First-principles data

r²SCAN gives intermetallic PrAgAl₃ [I4mm] ((100) biaxial strain, ε = +1.5%) an electronic density of states near the Fermi level (within about 0.2 eV) of 0.856 states/eV per atom, a DOS spin polarization near EF of 59.98 %, a highest spin moment of any atom of 2.092 μ_B, an energy difference ΔE with respect to the unstrained lattice of -4.487 meV per atom and an average in-plane stress (σxx + σyy)/2 (tensile > 0) of 1.869 GPa. AM05 predicts that intermetallic LaAuZn [Pnma] (remark: doubtful: it includes the strain energy of another functional's geometry) has a heat of formation of -0.61 eV/atom.